Formula & Space group & Method & Formation energy [eV/atom] \\
\hline
YNi2Al5 & Immm & r²SCAN & -0.61 \\
Fe5CoP2 & C2 & GGA-PBE & -0.36 \\